Computed values

PdPtGeSi (space group Pmc2_1, orthorhombic), neutral Pd-site vacancy (V(Pd)), 32 atoms per supercell, pure elements as reference by r2SCAN => formation enthalpy 1.67 eV
GeSb2SeTe3 (space group R3m, rhombohedral), neutral Li interstitial (Li(i)), 28 atoms per supercell, pure elements as reference by rev-vdW-DF2 => formation enthalpy -0.74 eV
W5Ge3 (space group P6_3/mcm, hexagonal), neutral W-site vacancy (V(W)) (8-fold site), 32-site supercell, μ_Ge at the Ge-rich limit by PBEsol => formation enthalpy -1.06 eV
hexagonal GeO2, neutral O-site vacancy (V(O)), 27-site supercell, μ_O at the O-rich limit by LDA (remark: doubtful: it includes the strain energy of another functional's geometry) => formation enthalpy 3.69 eV
AlGa2N3 (space group P3m1, trigonal), neutral Ga-site vacancy (V(Ga)) (site 1 of 4), 48 atoms per supercell, pure elements as reference by PBEsol (remark: doubtful) => formation enthalpy 7.48 eV
TaAsO5 (space group P4/nmm, tetragonal), neutral Ta-site vacancy (V(Ta)), 28 atoms per supercell, pure elements as reference by PBE => formation enthalpy 18.49 eV
2H-SiC (space group P63mc), neutral Si-on-C antisite, 36-atom cell, C-rich by PBEsol => formation enthalpy 4.67 eV
GaIn4As2Sb3 (space group Cm, monoclinic), neutral In-site vacancy (V(In)) (site 4 of 4), 30 atoms per supercell, pure elements as reference by r2SCAN (remark: doubtful) => formation enthalpy 2.44 eV
SiGeO4 (space group Cmmm, orthorhombic), neutral Ge-site vacancy (V(Ge)), 24-atom supercell at -2.25% (001) epitaxial strain ({001} in tetragonal indexing), pure-element chemical potentials by PBEsol+D3(BJ) (remark: doubtful: it includes the strain energy of another functional's geometry) => formation enthalpy 11.57 eV
ZnCdS2 (space group P-4m2, tetragonal), neutral S interstitial (S(i)), 32 atoms per supercell, pure elements as reference by PBEsol => formation enthalpy 1.52 eV
rhombohedral CrCl3, neutral Cr-site vacancy (V(Cr)), 32-site supercell, μ_Cl at the Cl-rich limit by r2SCAN+rVV10 => formation enthalpy 1.38 eV
rocksalt TaC (space group Fm-3m, cubic), neutral C-site vacancy (V(C)), 32-site supercell, μ_Ta at the Ta-rich limit by r2SCAN (remark: doubtful) => formation enthalpy -0.80 eV
HgAg5SbO6 (space group P-31c, trigonal), neutral Ag-site vacancy (V(Ag)) (3-fold site), 26 atoms per supercell, pure elements as reference by PBE => formation enthalpy 0.89 eV
TaNb3C3 (space group R3m), neutral Ta vacancy, under +1.5% of biaxial strain in the (0001) plane (on the ordered crystal's own axes), 28-atom cell, from the pure elements by PBE => formation enthalpy 4.26 eV
Au2Ag (space group P-3m1), neutral Ag vacancy, 27-atom cell, Ag-rich by MACE-MPA-0 (machine-learned potential) => formation enthalpy 0.62 eV
Al2Zr4CN (space group P-3m1, trigonal), neutral Al interstitial (Al(i)), 32 atoms per supercell, pure elements as reference by PBEsol => formation enthalpy -0.35 eV